First-principles data

Formula & Case & Functional & Result \\
\hline
P21/c monoclinic phase of Hf0.5Zr0.5O2 with In dopants at 18.8% of cation sites and charge-neutralizing O vacancies at 4.69% of sites & fully relaxed, single Hf13Zr13In6O61 SQS & r²SCAN+rVV10 & effective coordination number of In 5.8; mean bond length of In 2.160 Å; effective coordination number of Hf 6.4; mean bond length of Hf 2.116 Å; effective coordination number of Zr 6.6; mean bond length of Zr 2.138 Å \\
monoclinic (P21/c) ZrO2 with In on 12.5% of the cation sites and Nb on 12.5% of the cation sites & stress-free, one quasi-random Zr24In4Nb4O64 cell & r²SCAN+rVV10 & effective coordination number of In 6.5; mean bond length of In 2.187 Å; effective coordination number of Zr 6.7; mean bond length of Zr 2.140 Å; effective coordination number of Nb 6.4; mean bond length of Nb 2.039 Å \\